First-principles data

Formula & Symmetry & System & Method & Lowest optical phonon at the zone centre (negative if imaginary) [cm⁻¹] \\
\hline
InGa2AlAs4 & Pmm2 & -0.8% biaxial strain in the (001) plane & PET-OMAD-S (machine-learned potential) & 48.67 \\